At the r²SCAN, with a whole hole level, TaBO4 (I41/amd) (element: B, hole: whole) shows a B K-edge energy at the first inflection point (full core hole) of 194.8 eV, a photon energy of the first B K-edge NEXAFS peak (FCH) of 195.4 eV, a σ_abs at the first B K-edge XAS peak (FCH) of 4.627 Mb and a photon energy of the most intense B 1s NEXAFS resonance with a full core hole of 199.2 eV.